V2RuPt [No. 47] (superlattice with a 1 + 1 repeat) was studied in LDA, where its mean density of states in a window of roughly ±0.4 eV centred on E_F equals 1.140 states/eV per atom.
LaAg2AlPb [I4mm] (3 + 3 superlattice) was studied in GGA-PBEsol, where its mean density of states in a window of roughly ±0.4 eV centred on E_F equals 0.475 states/eV per atom.
CoSi [No. 59] was studied in HSE, where its mean density of states in a window of roughly ±0.4 eV centred on E_F equals 0.190 states/eV per atom, its spin polarisation near the Fermi level equals -22.65 % and its maximum site-projected spin moment equals 0.904 μB.
FePdNi4 [No. 164] (superlattice with a 1 + 1 repeat) was studied in r²SCAN, where its mean density of states in a window of roughly ±0.4 eV centred on E_F equals 1.093 states/eV per atom, its spin polarisation near the Fermi level equals -72.49 % and its maximum site-projected spin moment equals 3.078 μB.
TiVB2 [No. 14] (superlattice with a 2 + 2 repeat) was studied in LAK, where its mean density of states in a window of roughly ±0.4 eV centred on E_F equals 0.390 states/eV per atom.
Sc3BiSbTe [No. 13] (superlattice with a 2 + 2 repeat) was studied in r2SCAN+SOC, where its mean density of states in a window of roughly ±0.4 eV centred on E_F equals 0.446 states/eV per atom.
Ag2SnAs2 [No. 164] was studied in LDA, where its mean density of states in a window of roughly ±0.4 eV centred on E_F equals 0.428 states/eV per atom.
Ti2Cu3Ag3 [No. 25] (superlattice with a 1 + 1 repeat) was studied in LDA, where its mean density of states in a window of roughly ±0.4 eV centred on E_F equals 0.669 states/eV per atom.
Pd3CuIn [No. 15] was studied in r2SCAN+SOC, where its mean density of states in a window of roughly ±0.4 eV centred on E_F equals 0.378 states/eV per atom.
Mg2Pd3Au3 [No. 11] (superlattice with a 2 + 2 repeat) was studied in LDA, where its mean density of states in a window of roughly ±0.4 eV centred on E_F equals 0.372 states/eV per atom.
Within LDA, Zr4RhAg [No. 65] is found to have a mean density of states in a window of roughly ±0.4 eV centred on E_F of 0.678 states/eV per atom.
PdPtNi2Ge2 [No. 11] (superlattice with a 2 + 2 repeat) was studied in LAK, where its mean density of states in a window of roughly ±0.4 eV centred on E_F equals 0.229 states/eV per atom.